r2SCAN+rVV10 gives a surface Si atom (bonded to 3 Si, and to Ga of the adsorbate; 0.1 Å below the adsorbate-free surface's top heavy atom) beside reacted GaCl3 (split into Ga (on Si) and 3 × Cl (on Si)) on bare Si(100), with buckled dimers (p(2×2)) (coverage 0.85 per nm²) (remark: other products may be lower) a shortest Si–Si bond length of 2.36 angstrom, a maximum Si–Si bond length of 2.40 angstrom and a distance from surface Si to the bonded Ga atom of the adsorbate of 2.67 angstrom.